{"formula": "sodium hexachlorotitanate (Na₂TiCl₆)", "sg": "Fm3̄m, cubic", "xc": "DFT (PBE)", "remark": "doubtful", "hole mass (harmonic mean over directions) [m_e]": 1.297}